Calculated properties

r2SCAN+rVV10 gives the 121Sb Mössbauer spectrum of RhSbBr6 (C2, No. 5) an isomer shift (IS) at the Sb site relative to InSb of -9.80 mm/s, a nuclear quadrupole coupling constant of antimony of -1.62 mm/s, a V_zz at the Sb nucleus of 3.70 ×10²¹ V/m² and an electric field gradient asymmetry η at the antimony nucleus of 0.20. r2SCAN meta-GGA gives Fe7Ir (Im-3m, No. 229) an interband imaginary permittivity ε″ at 3 eV of 14 and an interband imaginary permittivity ε″ at 5 eV of 6.3.